Simulation summary

When B3 Na2 Si1 [R-3m] is calculated with r2SCAN+rVV10, with faces that a learned potential relaxed and DFT didn't, the formation energy of a 5 nm particle, from slabs that a learned potential relaxed and DFT didn't is 0.016 eV per atom. We ran r2SCAN+D4 on scandium bismuth iodide (Sc3Bi2I2) [R-3m] and found that its net magnetic moment is 0.0 μB/atom. We ran r2SCAN+rVV10 on molybdenum nitride (Mo13N24) [C2/m] and found that its formation energy is -0.5 eV/atom. We ran r2SCAN+U on strontium copper magnesium oxide (Sr7Cu16MgO24) [P1] and found that its density is 5.44 g/cm³ and its energy above competing phases is 47 meV/atom. We ran r²SCAN on Cu3 Ga2 Ge5 Ni8 Zn1 [Amm2] (slab: large) and found that its adsorption energy of H by r2SCAN is -0.51 eV. When LiGdHg7Zn7Se8S8 [Cm] is calculated with r2SCAN+rVV10, the bulk modulus is 58 GPa. When Sb1 Sc3 Te2 [Immm] is calculated with r2SCAN+rVV10, the computed band gap is 0.0 eV. We ran r²SCAN on the (011) surface of Cu2SeS [Pna21] and found that its surface energy is 0.5 J/m2. When a (0001) slab of terbium niobium sulfide (TbNb4S8) [P6_3/mmc] is calculated with r²SCAN, the surface energy is 0.8 J/m2. When sodium indium gallium telluride (Na2InGaTe4) [I-42m] is calculated with HSE, the computed least direct gap is 1.25 eV and the computed band gap with spin-orbit coupling is 0.99 eV. We ran band alignment in G0W0 (on r2SCAN's bands) on the (110) surface of Mg3WN4 [Pmc21] and found that its ionisation energy by G0W0 at the most stable face is 5.80 eV and its electron affinity by G0W0 is 0.76 eV. We ran r²SCAN on CoGa3(BO3)4 [P-1] and found that its shear modulus is 126 GPa and its Young's modulus is 318 GPa. When CsKIn2F6 [Pc] (gap: HSE06, wavelength: 589, thickness: 500) is calculated with r2SCAN+rVV10 with independent particles and HSE06's gap, at long wavelengths, the long-wave refractive index by independent particles is 1.62 and the long-wave birefringence by independent particles is 0.016. We ran r2SCAN+rVV10 on LiGa2Al3Te2Se6 [C2] and found that its volume is 26 Å³/atom. When LaRh2Al3 [Cmcm] is calculated with r²SCAN, the net magnetic moment is 0.0 μB/atom. We ran r²SCAN on Ca2Ni7Rh3 [P6/mmm] (remark: the magnetic order is undecided) and found that its net magnetic moment is 0.0 μB/atom.